| Formula | Space group | Functional | Theoretical direct band gap [eV] | measured |
|---|---|---|---|---|
| wurtzite aluminum nitride | P6₃mc | B3LYP | 6.145 | band gap 6.2 eV (wurtzite, 300 K, direct) |
| rock-salt lead telluride | Fm3̄m | HSE06 | 1.196 | smallest direct gap 0.32 eV (rocksalt, 300 K) |